Calculated properties

the gas-phase dissociation ZrCpBr → ZrCp + Br
functional: PBE0-D3(BJ)//ωB97X-D3(BJ)
remark: not checked against measurements; a ground state's spin is unsure
bond dissociation energy at 0 K: 4.86 eV

splitting of a free SnFBr molecule into neutral SnBr and F fragments
functional: B2GP-PLYP-D3(BJ)//ωB97X-D3(BJ)
remark: not checked against measurements
bond dissociation energy at 0 K: 5.01 eV

splitting of a free SO2H2 molecule into neutral S(O)H2 and O fragments
functional: ωB97M-V//ωB97X-D3(BJ)
remark: not checked against measurements
bond dissociation energy at 0 K: 4.29 eV

splitting of a free MoH2Cl3 molecule into neutral MoH2Cl2 and Cl fragments
functional: PBE0-D3(BJ)//ωB97X-D3(BJ)
remark: not checked against measurements
bond dissociation energy at 0 K: 3.31 eV

gas-phase dissociation BMeBr2 → BBr2 + CH3
functional: r²SCAN-D4//ωB97X-D3(BJ)
remark: not checked against measurements
bond dissociation energy at 0 K: 4.11 eV

splitting of a free SbClBr molecule into neutral SbBr and Cl fragments
functional: PBE0-D3(BJ)//ωB97X-D3(BJ)
remark: not checked against measurements
bond dissociation energy at 0 K: 3.22 eV

the gas-phase dissociation PhNMe2 → C8H10N (SMILES [CH2]N(C)c1ccccc1) + H, parent molecule: N,N-dimethylaniline
functional: r²SCAN-D4//ωB97X-D3(BJ)
remark: not checked against measurements
bond dissociation energy at 0 K: 3.61 eV

the gas-phase dissociation GeH3(NHMe) → GeH2(NHMe) + H
functional: ωB97M-V//ωB97X-D3(BJ)
remark: not checked against measurements
bond dissociation energy at 0 K: 3.37 eV

the gas-phase dissociation Ru(allyl)(CO) → Ru(CO) + allyl
functional: CCSD(T)//ωB97X-D3(BJ)
remark: not checked against measurements; some of this molecule's thresholds have a large triples correction
bond dissociation energy at 0 K: 3.01 eV

the gas-phase dissociation S(OH)(OEt) → S(OEt) + OH
functional: CCSD(T)//ωB97X-D3(BJ)
remark: not checked against measurements
bond dissociation energy at 0 K: 3.10 eV

the gas-phase dissociation CoCl2(SMe2) → CoCl2 + Me2S
functional: r²SCAN-D4//ωB97X-D3(BJ)
remark: not checked against measurements
bond dissociation energy at 0 K: 1.08 eV

splitting of a free AlBrI molecule into neutral AlBr and I fragments
functional: B2GP-PLYP-D3(BJ)//ωB97X-D3(BJ)
remark: not checked against measurements
bond dissociation energy at 0 K: 1.64 eV